Calculated properties

We ran CHGNet 0.3.0 (machine-learned potential) on a TaVO₅(010) slab (P2₁/m) (3.7 Å thick film) and found that its surface energy γ is 0.36 J m-2.
We ran PBE on a (0001) slab of scandium oxide (Sc₂O₃) (P3̄m1) (5.5 Å thick film) (remark: doubtful: it includes the strain energy of another functional's geometry) and found that its surface energy γ is 0.36 J m-2.
When a (110) slab of cobalt monogermanide (CoGe) (Pm3̄m) (10.2 Å thick film) is calculated with PBEsol, the surface energy γ is 0.80 J m-2.
We ran PBEsol on a NaLi₆Sc(101̄0) slab (R3̄m) (4.3 Å thick film) and found that its surface energy γ is 0.59 J m-2.
We ran PBE on a (112̄0) slab of lithium gallium selenide (LiGaSe₂) (R3m) (6.1 Å thick film) and found that its surface energy γ is 0.26 J m-2.
In the lab, ZrO2 (monoclinic, P21/c) shows a mean surface energy of 1.9 J/m² (surface enthalpy, derived from experimental data). We ran PET-MAD-S 1.6 (machine-learned potential) on a monoclinic zirconia(010) slab (7.8 Å thick film) and found that its surface energy γ is 2.56 J m-2.
When a CdHgSeTe(112̄0) slab (R3m) (6.7 Å thick film) is calculated with AM05, the surface energy γ is 0.25 J m-2.
When the (10-10) surface of AuAg (R-3m) (5.9 Å film) is calculated with revPBE (remark: doubtful: it includes the strain energy of another functional's geometry), the surface energy γ is 0.70 J m-2.
We ran optB86b-vdW on a CoNiAs₂(112̄0) slab (P3̄m1) (7.2 Å thick film) (remark: doubtful: it includes the strain energy of another functional's geometry) and found that its surface energy γ is 1.32 J m-2.
Measurements on Pt (Fm-3m) find a mean surface energy of 2.28 J/m² (at the melting point). We ran PBE on a face-centered cubic platinum(001) slab (9.9 Å thick film) (remark: doubtful: it includes the strain energy of another functional's geometry) and found that its surface energy γ is 1.95 J m-2.
When the (010) surface of Cd2HgSTe2 (Imm2) (8.9 Å film) is calculated with PBEsol+D3(BJ) (remark: doubtful: it includes the strain energy of another functional's geometry), the surface energy γ is 0.44 J m-2.
We ran PBE+D3(BJ) on a matlockite-type lanthanum oxychloride(100) slab (10.3 Å thick film) (remark: doubtful: it includes the strain energy of another functional's geometry) and found that its surface energy γ is 0.89 J m-2.
When an In₂AlAs₂Sb(100) slab (Imm2) (6.5 Å thick film) is calculated with PET-OMAD-S+D3(BJ) (machine-learned potential), the surface energy γ is 0.80 J m-2.
When the (11-20) surface of GaAl3P3As (R3m) (9.7 Å film) is calculated with r2SCAN+rVV10 (remark: doubtful: it includes the strain energy of another functional's geometry), the surface energy γ is 1.09 J m-2.
We ran PBEsol on a Na₂PdC₂(112̄0) slab (P3̄m1) (8.9 Å thick film) and found that its surface energy γ is 0.44 J m-2.
When a Fe₃NiSi₂(010) slab (Amm2) (3.9 Å thick film) is calculated with PBEsol, the surface energy γ is 1.84 J m-2.
When the (001) surface of rock-salt NaF (Fm-3m) (7.0 Å film) is calculated with SevenNet-l3i5 (machine-learned potential), the surface energy γ is 0.27 J m-2.
When an α-lanthanum dicarbide(001) slab (16.3 Å thick film) is calculated with WC (remark: doubtful: it includes the strain energy of another functional's geometry), the surface energy γ is 0.93 J m-2.
We ran PBE on a CoAuSi₂(100) slab (Pmn2₁) (3.5 Å thick film) and found that its surface energy γ is 1.13 J m-2.
We ran PET-OMat-S (machine-learned potential) on the (100) surface of RuCoSi2 (P21) (13.7 Å film) and found that its surface energy γ is 2.41 J m-2.
We ran PBE on the (010) surface of Pb2ZrTiO6 (Amm2) (4.0 Å film) and found that its surface energy γ is 0.88 J m-2.
We ran PBE on a CsRbGa₂S₄(100) slab (C2) (10.6 Å thick film) and found that its surface energy γ is 0.18 J m-2.
When a (001) slab of magnesium metasilicate (MgSiO₃) (C2/m) (11.1 Å thick film) is calculated with PBE, the surface energy γ is 1.44 J m-2.
We ran SevenNet-0 (machine-learned potential) on the (11-20) surface of In2PSb (R3m) (6.5 Å film) and found that its surface energy γ is 0.34 J m-2.